First-principles data

r2SCAN run on Cu5SiAsS7 in P21, monoclinic, (101) facet finished: ionization potential = 5.09 eV
HSE06 run on Mg2InSbO6 in R3, rhombohedral finished: theoretical band gap = 4.44 eV
r2SCAN run on Ca2YNbO6 in P21/c, neutral Nb vacancy, Nb-rich finished: formation energy = 16.82 eV
HSEsol run on Zn2Al2Se5 in Cc, monoclinic finished: net magnetic moment = 0.00 μB per atom
r2SCAN+rVV10 run on LiRh4In5 in C2/m, (100) surface finished: work function = 3.77 eV
r2SCAN run on CsTaTeO6 in Imma, orthorhombic, (010) facet (remark: perhaps lowered by a distortion) finished: surface energy = 1.15 J/m²
r2SCAN+rVV10 run on Tl2Sc4O7 in C2/m, monoclinic finished: theoretical band gap = 2.73 eV
r2SCAN run on In2TeO5 in Pnma finished: net magnetic moment = 0.00 μB per atom
r2SCAN run on Cu2CdO4 in Fddd, orthorhombic finished: shear modulus = 26 GPa, Young's modulus = 69 GPa
r2SCAN run on Ir2Mo4N3 in P63/mmc, hexagonal finished: net magnetic moment = 0.00 μB per atom
r2SCAN run on Ba3GeO4 in R3m, rhombohedral finished: formation energy = -2.53 eV per atom
r2SCAN run on Ag2AuSb in Cmcm, orthorhombic finished: density = 10.72 g/cm³, energy above competing phases = 92 meV/atom, cohesive energy = 2.89 eV/atom, states at Fermi level = 0.14 per eV per atom
r2SCAN run on WNiBe in Imma, orthorhombic finished: density = 12.54 g/cm³, energy above competing phases = 79 meV/atom, cohesive energy = 5.70 eV/atom, states at Fermi level = 0.72 per eV per atom
HSE06 run on Ag5Hg2In5(SO4)12 in P2/m, monoclinic finished: theoretical band gap with spin-orbit coupling = 2.68 eV, density = 4.24 g/cm³, energy above competing phases = 12 meV/atom
r2SCAN run on Pd7Al13 in Pm, monoclinic, He at an interstitial site (remark: in a cell of 40 atoms) finished: binding energy of one added He atom = -1.12 eV, volume that one added He atom takes up = 3.9 Å³
r2SCAN run on NiGa2 in Im-3m, cubic, (321) facet, NM calculation finished: work function = 4.40 eV
HSE06 run on Ag4Nb5MoO15F5 in P1, triclinic finished: theoretical band gap = 2.70 eV
r2SCAN run on Sr2Pd6Si in R-3m, rhombohedral finished: bulk modulus = 107 GPa
HSE06 run on HgMo2Te4 in P-6m2, hexagonal finished: theoretical least direct gap = 1.25 eV, theoretical band gap with spin-orbit coupling = 0.97 eV
r2SCAN run on SrMg3Pt2Ga2 in P3m1, trigonal finished: volume = 21.3 Å³ per atom
r2SCAN run on RhBi2 in P21/c, (001) surface finished: surface energy = 0.76 J/m²
RPBE run on ZrTaN in P4/nmm, tetragonal, (001) facet, slab: large finished: adsorption energy of CO by RPBE = -0.46 eV
r2SCAN+U run on Al3VO6 in P-1, triclinic finished: shear modulus = 132 GPa, Young's modulus = 337 GPa
r2SCAN+rVV10 run on SrPdO3 in Pnma, orthorhombic finished: shear modulus = 67 GPa, Young's modulus = 173 GPa
r2SCAN run on Sc2ZrInP2S2 in R-3m, rhombohedral finished: formation energy = -1.56 eV per atom
r2SCAN+rVV10 run on cubic perovskite cesium magnesium fluoride, (100) facet finished: surface energy = 0.51 J/m²
r2SCAN run on TmMoO4Br in C2/m finished: volume = 17.1 Å³ per atom
r2SCAN+rVV10 run on Cs3SeS4 in P1, triclinic finished: volume = 34.5 Å³ per atom
r2SCAN+rVV10 run on copper monotelluride in P63mc, hexagonal finished: density = 6.51 g/cm³, energy above competing phases = 52 meV/atom, cohesive energy = 3.34 eV/atom, states at Fermi level = 0.64 per eV per atom [experiment: CuTe (Pmmn): cohesive energy 578 kJ/mol (heats of formation); CuTe (orthorhombic, Pmmn): density 7.09 g/cm³ (298 K)]
r2SCAN+rVV10 run on trigonal zirconium molybdate in P-31c, trigonal finished: net magnetic moment = 0.00 μB per atom
r2SCAN run on Mg8Ni15RuIn8 in F-43m finished: largest atomic moment = 0.53 μB, magnetisation = 0.10 T, size of the spin polarisation at Fermi level = 25 %, lead of parallel spins over the best other order = 8 meV per magnetic atom
r2SCAN run on ordered Mg0.5Zn0.5O in Pmc21, orthorhombic, (130) facet finished: surface energy = 1.33 J/m²